Computed values

r2SCAN gives an O vacancy in amorphous In-Ga-Zn oxide (In:Ga:Zn = 3:1:1) (Fermi level at the conduction band minimum, against ½O2) (remark: a learned potential made the glass; not checked against measurements) an inter-sample standard deviation of the lowest formation energy plus the long-range migration barrier, charge state +2 of 0.22 eV. r2SCAN + T-matrix and Boltzmann transport predicts that Pb on Ga's site in wurtzite GaN (space group P63mc) (charge +1, no free-carrier scattering, 1e20 defects/cm³) (remark: this method missed its lab check on dopants that give free carriers; the defect's scattering is probably a little low) has a ⟨τ$_{ph}$-def⁻¹⟩ at 1 THz (IFC perturbation only) of 0.016 ns⁻¹, a ⟨τ$_{ph}$-def⁻¹⟩ at 1.5 THz (IFC perturbation only) of 0.097 ns⁻¹, a ⟨τ$_{ph}$-def⁻¹⟩ at 2 THz (IFC perturbation only) of 0.36 ns⁻¹, a ⟨τ$_{ph}$-def⁻¹⟩ at 3 THz (IFC perturbation only) of 3.1 ns⁻¹, a ⟨τ$_{ph}$-def⁻¹⟩ at 4 THz (IFC perturbation only) of 37 ns⁻¹ and a ⟨τ$_{ph}$-def⁻¹⟩ at 6 THz (IFC perturbation only) of 21 ns⁻¹. r2SCAN+rVV10 predicts that Li-Hf co-doped wurtzite GaN with 2.08% Li and 4.17% Hf on the cation sites (cell and ions relaxed to zero stress, single Ga$_{45}$Hf$_{2}$LiN$_{48}$ SQS cell) (remark: not checked against measurements) has a static k value perpendicular to the c-axis at fixed strain of 9.79 and a static dielectric constant along c at fixed strain of 11.03. ωB97X-D3(BJ) predicts that gaseous SnCl2(NHMe2)⁺ (doublet, cation of: dichloro(dimethylamine)tin) has a Hirshfeld charge on Sn of 0.65 e, a q$_{Hirshfeld}$ per Cl atom of -0.08 e, a Hirshfeld charge on the dimethylamine ligand of 0.51 e, a Hirshfeld spin population on the Sn atom of 0.59, a Hirshfeld spin population on each Cl atom of 0.15 and a Hirshfeld spin population on the dimethylamine ligand of 0.1. transition-state theory on HSE06-D3(BJ)//r2SCAN+rVV10 predicts that the reaction O-[C5H13O2Si]* + Ru(EtCp)2 → O-Ru(EtCp)* + [C5H13O2Si]EtCp (Ru(EtCp)2 = bis(ethylcyclopentadienyl)ruthenium) at a full inhibitor layer of trimethoxy(propyl)silane (bound by Si(nPr)(OMe)3 + H* → SiC5H13O2* + CH4O; 2.0 per nm²), less one molecule per cell, on amorphous WO$_{3}$ with 4.1 OH/nm² (model of the native oxide on W) (cell footprint 1.46 nm², gas pressure set to 10 Pa) (remark: not checked against measurements; from a constrained structure, not a true saddle; one patch of a glass that a learned potential made; the final products' energy is unknown; with estimated vibrations) has a log10 of net reaction events per site per second at 150 °C, disregarding competing reactions of -51.5, a log10 of net reaction events per site per second at 250 °C, disregarding competing reactions of -41.9 and a log10 of net reaction events per site per second at 350 °C, disregarding competing reactions of -35.4. r2SCAN predicts that O$_{i}$–O$_{i}$ in monoclinic hafnium oxide (space group P2$_{1}$/c, No. 14) (charge -2, C1 symmetry, atom: one of the defect's two O, with 1 O and 3 Hf as neighbours) has a highest local vibrational mode (LVM) frequency with only this atom allowed to move of 751 cm-1, a single-atom vibrational frequency along the axis of intermediate stiffness with all other atoms frozen of 592 cm-1 and a lowest principal Einstein frequency of the atom with the rest of the lattice held fixed of 481 cm-1. B2GP-PLYP-D3(BJ)//ωB97X-D3(BJ) predicts that the gas-phase dissociative electron attachment e⁻ + MoCp2Cl → MoCpCl + Cp⁻ (remark: not checked against measurements) has a thermochemical reaction threshold ΔE(0 K) of 2.01 eV. rev-vdW-DF2 predicts that the reaction CH3NH2* → CH2NH2* + H* on Al-terminated θ-CuAl2(001) (remark: not checked against measurements) has a reaction energy for separately adsorbed reactants and products of 0.29 eV. r2SCAN on PBEsol geometries gives random substitution of silicon by germanium in cubic NiSi$_{2}$ (nickel disilicide) (space group Fm$\bar{3}$m, No. 225) (Si-site fraction 18%, overall site fraction 12.1/100) a rough proportion of the projected density of states (PDOS) at the Fermi energy due to nickel of 64 %, a rough proportion of the projected density of states (PDOS) at the Fermi energy due to silicon of 26 % and a rough proportion of the projected density of states (PDOS) at the Fermi energy due to germanium of 10 %. RPBE on r2SCAN geometries gives the recoil ejection of Ge from the surface of bare Ge(100)-p(2×2) surface with asymmetric dimers (kick along the outward normal to the Ge atom, which has 4 Ge-Ge bonds to the surface and lies 1.62 Å below the highest atom, 1.28 nm² cell at 0 K) (remark: the same calculation in r2SCAN missed its lab check on differences between elements' cohesive energies) a ΔE for removal of neutral Ge to infinity (all atoms frozen) of 5.50 eV. rev-vdW-DF2 gives the reaction CH3NCH2* + O* → CH3NCH* + OH* on Mo(321) (remark: not checked against measurements) a reaction energy for separately adsorbed reactants and products of 0.31 eV. ωB97M-V/SMD//B3LYP-D4 with 12 explicit outer waters and a learned potential's vibrations gives the aqueous conversion of [Sc(C3H2O4)(H2O)4]⁺ (octahedral, singlet, ligand bound by 2 carboxyl O) to [Sc(C3H2O4)(H2O)6]⁺ (square antiprismatic, singlet, ligand bound by 2 carboxyl O) (balanced by liquid water; ligand, in any protonation state: malonate) (remark: not checked against measurements; unsure by about 10 kJ/mol) a standard-state Gibbs free energy change (25 °C) of 9.0 kJ/mol. scalar-relativistic PBE0 gives an isolated system of one neutral iron atom and one neutral rhenium atom (most stable electronic state found within the spin-unrestricted approach) (remark: unlike r2SCAN's) a net unpaired electron count at an internuclear distance of 1.8 Å of 5. r2SCAN+rVV10 predicts that the reaction Ti(NMe2)4 → Ti(NMe2)3* + NMe2* (dissociative adsorption) on bare Si(100)-p(2×2), buckled-dimer reconstruction (lateral cell area of 1.18 nm²) (remark: this method missed its lab check on barriers; a lower path may exist; crowded by its periodic images) has a surface reaction barrier from the adsorbed reactant, E$_{act}$ of 0.20 eV, an E$_{TS}$ relative to separated reactants of -3.29 eV and an activation energy of the reverse reaction of 0.54 eV. r2SCAN ΔSCF on r2SCAN+rVV10 geometries predicts that a C atom (in C2H6Al; bonded to 3 H and Al) of reacted AlMe2Cl (split into C2H6Al (on Ru) and Cl (on Al and Ru)) on clean (110) surface of RuAl (coverage 1.00 × 10¹⁴ cm⁻²) (remark: its lab check passed, but had no case like this; other products may be lower) has a C 1s core-level binding energy relative to E$_{F}$ (calibrated against one experimental peak) of 283.31 eV. harmonic transition-state theory on RPBE//rev-vdW-DF2 gives the reaction Ru(tmm)* → Ru* + tmm* on Ru(10-15) (tmm: trimethylenemethane) (remark: the saddle is mainly another motion than the bond's breaking) a log10(k$_{f}$/s⁻¹) at 200 °C of 7.4, a log10(k$_{f}$/s⁻¹) at 300 °C of 8.3, a log10(k$_{f}$/s⁻¹) at 400 °C of 9.0 and a log10 of the reverse rate constant in s⁻¹ at 300 °C, per site at unit coverages of 9.2. r2SCAN predicts that a Ga atom (bonded to 4 O; 3.05 Å from the defect) at interstitial H (charge +1; as a hydroxyl; nearest metals In at 2.6 Å, In at 2.6 Å, In at 3.0 Å, Ga at 3.0 Å and Zn at 3.3 Å) in low-density a-InGaZnO$_{4}$ (ρ = 4.75 g/cm³) (remark: such values missed their lab check; a learned potential made the glass) has a C_Q(⁷¹Ga) of 16.8 MHz and a η (EFG) of 0.57. transition-state theory on r2SCAN+rVV10 predicts that pentanenitrile adsorbed on amorphous Al2O3 with 7.2 OH per nm² (1.11 nm² cell) (remark: not checked against measurements; one patch of a glass that a learned potential made; the slab has a lower form) has a molecular desorption activation energy from the local Arrhenius slope at 250 °C of 1.06 eV, a log10 of the attempt frequency for molecular desorption in s⁻¹ at 250 °C of 17.7, a log10 k$_{des}$ (k$_{des}$ in s⁻¹) for desorption of the intact molecule at 150 °C of 5.1, a log10 k$_{des}$ (k$_{des}$ in s⁻¹) for desorption of the intact molecule at 250 °C of 7.5, a log10 k$_{des}$ (k$_{des}$ in s⁻¹) for desorption of the intact molecule at 350 °C of 9.1 and a log10 k$_{des}$ (k$_{des}$ in s⁻¹) for desorption of the intact molecule at 450 °C of 10.3. CCSD(T)//ωB97X-D3(BJ) gives the dissociation of GeH$_{2}$Br into GeHBr and H in the gas phase (remark: not checked against measurements) a D_0 of 1.92 eV. PBE0-D3(BJ)//ωB97X-D3(BJ) predicts that the gas-phase dissociative electron attachment e⁻ + InCpMe2 → InMe2 + Cp⁻ (remark: not checked against measurements) has a thermochemical reaction threshold ΔE(0 K) of 0.79 eV. HSE06 ΔSCF on r2SCAN geometries predicts that an In atom (with a share of the trapped electrons; neighbours O at 2.18, 2.22, 2.28 and 2.28 Å; nearest metal Zn at 2.94 Å; 2.71 Å from the defect) at interstitial H (charge -1; as a hydroxyl; nearest metals Zn at 2.4 Å, Zn at 2.4 Å, Zn at 2.6 Å, Zn at 2.7 Å and In at 2.7 Å) in amorphous mixed oxide of indium, gallium and zinc in the atomic proportions 1:3:6 (remark: not checked against measurements; a learned potential made the glass; it may ionize in a larger cell; metals trap two of the electrons, and in HSE06 such forms are almost never as stable as charge +1; without the cell's charged background, about 0.2 eV higher per unit of positive charge) has an In 3d binding energy relative to the average for indium in the defect-free film of -0.96 eV. scalar-relativistic CCSD(T) predicts that an isolated system of one neutral aluminum atom and one neutral lanthanum atom (lowest electronic state obtained, classical binary collision, repulsive part of the potential only, energy in the centre-of-mass frame) (remark: not checked against measurements; a point of its curve is missing) has a momentum transfer cross-section σ$_{mt}$ at a collision energy of 3000 eV of 0.584 Å². r2SCAN+rVV10 predicts that an isolated Mn adatom on graphene (remark: this method missed its lab check on barriers) has an E$_{d}$ (hopping, easiest direction) of 0.125 eV. LAK on r2SCAN geometries predicts that an O atom (neighbours In at 2.05 Å (which has 5 O), In at 2.10 Å (5 O), In at 2.12 Å (4 O); 2.32 Å from the defect) at an O vacancy (charge +1; the missing O was bonded to 3 In; nearest metals In at 1.8 Å, In at 2.1 Å, In at 2.3 Å, In at 3.1 Å and Ga at 3.3 Å) in amorphous mixed oxide of indium, gallium and zinc in the atomic proportions 2:1:1 (remark: a learned potential made the glass; it may ionize in a larger cell; this form is never the stable one in HSE06) has a local s spin magnetization inside the PAW sphere of 0.009 electrons and an α minus β p-electron population in the atom's PAW sphere of 0.036 electrons. PW6B95-D3(BJ)//ωB97X-D3(BJ) predicts that the post-reaction complex of the ligand exchange MoF$_{5}$ + Si$_{2}$H$_{6}$ → MoHF$_{4}$ + SiH$_{3}$SiH$_{2}$F in the gas phase (doublet spin state) (remark: not checked against measurements) has a ΔH(298 K) relative to separated reactants of -60.3 kJ/mol. one-shot HSE06 on r2SCAN+rVV10 orbitals and geometries gives a (100)-oriented freestanding β-Ga$_{2}$O$_{3}$ (C2/m) film 2 cation layers thick (indexed with a = 12.2 Å, b = 3.0 Å, c = 5.8 Å, no adsorbates) (remark: not checked against measurements) a specific surface energy (mean of both faces) of 0.49 J/m2 and an energy relative to the bulk β (C2/m) phase of 269.7 meV per cation. optB88-vdW//rev-vdW-DF2 gives the dissociation step *SiFCH$_{3}$ → *CH$_{3}$ + *SiF on the (111) facet of Ir (remark: the same calculation in rev-vdW-DF2 missed its lab check) a forward barrier E$_{a}$,fwd, referenced to the adsorbed reactant of 0.49 eV. HSE06 gives the V$_{Ga}$ defect in GaP (gallium phosphide) (charge -1, spin 1, about C3v symmetry, nucleus: Ga with 4 P at 2.36 to 2.39 Å, 2.36 Å from the atom with the most spin, mean of 6 alike) (remark: the isotropic part lacks core polarization) an isotropic hf interaction constant a of ⁶⁹Ga of -10.8 MHz and a dipolar hyperfine coupling T(⁶⁹Ga) (A∥ = A$_{iso}$ + 2T) of 2.92 MHz. LAK on r2SCAN geometries gives the perfect basal screw dislocation in InN (space group P63mc) (Burgers vector 1/3⟨11-20⟩, line along ⟨11-20⟩, core structure: glide set, reconstructed with a double period, dipole array with cores 17 Å apart) (remark: the same calculation in HSE06 missed its lab check; a filled level lies in the conduction band, which a lone core would probably empty) a highest occupied level relative to the bulk VBM (bulk band gap 0.23 eV) of 0.48 eV and an energy of the lowest empty state with respect to the top of the bulk valence band, at a bulk energy gap of 0.23 eV of 0.68 eV. ωB97X-D3(BJ) predicts that MoCl$_{4}$ + HN(CH$_{3}$)$_{2}$ → Mo(N(CH$_{3}$)$_{2}$)Cl$_{3}$ + HCl (protonolysis, gas phase) has an entropy of activation at 298 K and 1 bar relative to the separated reactants on the triplet path of -157.7 J/(mol K) and a ΔZPVE from separated reactants to the transition state on the triplet PES of -8.8 kJ/mol. r2SCAN predicts that an O atom (bonded to 1 In, 1 Ga and 1 Zn; 3.07 Å from the defect) at an O vacancy holding one H (charge +1; as H on metal; the missing O was bonded to 1 In and 2 Zn; nearest metals Zn at 1.8 Å, Zn at 1.9 Å, In at 2.8 Å, Zn at 2.8 Å and Zn at 3.3 Å) in amorphous mixed oxide of indium, gallium and zinc in the atomic proportions 1:1:2 (remark: such values missed their lab check; a learned potential made the glass) has a C_Q(¹⁷O) of 4.40 MHz and a η (EFG) of 0.35. ωB97M-V//ωB97X-D3(BJ) gives the gas-phase dissociative electron attachment e⁻ + InMe2(OPh) → InMe2⁻ + OPh (remark: not checked against measurements) a thermochemical reaction threshold ΔE(0 K) of 1.65 eV.